DFT results

crystal	symmetry	method	result	measured
tetragonal ZrHf2Ge2	No. 127	r2SCAN meta-GGA	density 10.38 g/cc; decomposition energy ΔE_d (compound minus competing phases) 29 meV per atom; cohesive energy per atom 6.02 eV per atom; density of states at the Fermi level 0.68 per eV per atom	-
tetragonal Dy2PbO2	No. 139	r2SCAN meta-GGA	density 9.16 g/cc; decomposition energy ΔE_d (compound minus competing phases) -43 meV per atom; density of states at the Fermi level 0.24 per eV per atom	-
monoclinic Al2InP3	No. 9	r2SCAN+rVV10	density 3.31 g/cc; decomposition energy ΔE_d (compound minus competing phases) 3 meV per atom; cohesive energy per atom 4.07 eV per atom	-
Ba4Fe2S4I5	I4/m	r2SCAN meta-GGA	density 4.72 g/cc; decomposition energy ΔE_d (compound minus competing phases) -39 meV per atom; cohesive energy per atom 4.15 eV per atom	-
tetragonal Zn2SiTe4	No. 121	r2SCAN+rVV10	density 5.33 g/cc; decomposition energy ΔE_d (compound minus competing phases) 13 meV per atom; cohesive energy per atom 2.93 eV per atom	-
rhombohedral AlGeTe3	No. 148	r2SCAN+D4	density 5.38 g/cc; decomposition energy ΔE_d (compound minus competing phases) -5 meV per atom	-
rhombohedral MgGeB2O6	No. 148	r2SCAN meta-GGA	density 4.10 g/cc; decomposition energy ΔE_d (compound minus competing phases) -3 meV per atom; cohesive energy per atom 5.98 eV per atom	-
tetragonal TiHf2O6	No. 136	r2SCAN meta-GGA	density 7.83 g/cc; decomposition energy ΔE_d (compound minus competing phases) 53 meV per atom; cohesive energy per atom 7.44 eV per atom	-
tetragonal GdBa2O4	No. 139	r2SCAN meta-GGA	density 6.35 g/cc; decomposition energy ΔE_d (compound minus competing phases) 86 meV per atom; cohesive energy per atom 5.67 eV per atom; density of states at the Fermi level 0.65 per eV per atom	-
monoclinic double perovskite HoSr2SbO6	-	r2SCAN meta-GGA	density 6.64 g/cc; decomposition energy ΔE_d (compound minus competing phases) -77 meV per atom	HoSr2SbO6 (tetragonal): density 6.69 g/cm³
orthorhombic AlNaP2S6	No. 43	r2SCAN+rVV10	density 2.22 g/cc; decomposition energy ΔE_d (compound minus competing phases) -27 meV per atom; cohesive energy per atom 3.82 eV per atom	-
LaAgTe2	P21/c	r2SCAN meta-GGA	density 6.84 g/cc; decomposition energy ΔE_d (compound minus competing phases) -10 meV per atom; cohesive energy per atom 4.07 eV per atom	-
CoTi3Se6	R-3	r2SCAN meta-GGA	density 5.65 g/cc; decomposition energy ΔE_d (compound minus competing phases) 6 meV per atom; cohesive energy per atom 4.55 eV per atom; density of states at the Fermi level 0.43 per eV per atom	-
hexagonal NbScN2	No. 194	r2SCAN meta-GGA	density 6.38 g/cc; decomposition energy ΔE_d (compound minus competing phases) -107 meV per atom; cohesive energy per atom 6.88 eV per atom	-
monoclinic WSc2C2	No. 15	r2SCAN meta-GGA	density 7.07 g/cc; decomposition energy ΔE_d (compound minus competing phases) -38 meV per atom; cohesive energy per atom 6.82 eV per atom; density of states at the Fermi level 0.39 per eV per atom	-
orthorhombic BeZnO2	No. 33	r2SCAN meta-GGA	density 4.89 g/cc; decomposition energy ΔE_d (compound minus competing phases) 27 meV per atom; cohesive energy per atom 4.99 eV per atom	-